DFT results

Formula; Space group; Theory; Remark; ΔH_mix relative to BaZnSn (P63/mmc) and BaCdSn (P63/mmc) [meV per atom]
orthorhombic ordered BaZn0.25Cd0.75Sn; Imm2; MACE-MPA-0 (machine-learned potential); doubtful: the cell and its end members may not have kept one structure; 4.516